| crystal | symmetry | theory | E_f [eV per atom] |
|---|---|---|---|
| Sn2NbLa | Cmcm | DFT-r2SCAN | -0.34 |